First-principles data

The band of the O-H stretch of hydrogen-bonded OH bonded to Si (one mode per cell) at the reacting site after the step O-H* + SiPh(OMe)3 → O-SiPh(OMe)2* + MeOH on amorphous SiO2 surface model (OH coverage = 4.1 nm⁻²) (1.5 nm² cell) was studied in r2SCAN+rVV10 (remark: such values missed their lab check in r2SCAN+rVV10; one small patch, and a learned potential made the glass; the product may have lower forms), where its harmonic normal-mode frequency equals 3474 1/cm and its harmonic wavenumber after deuteration (H → D) equals 2534 1/cm.